Calculated properties

delafossite CoPtO₂, external pressure of 5 GPa by r2SCAN → volumetric strain -1.850 %
CaPdP2O6 in R3 by PBEsol (remark: without LO-TO splitting) → maximum zone-center phonon frequency (no LO-TO splitting) 1207 1/cm
Tl₂MgS₄ in R3̄m, no. 166 by BEEF-vdW → formation energy -0.5 eV atom⁻¹
LaYV2O8 in I-4 by optB86b-vdW → average volume per atom 13 Å³ per atom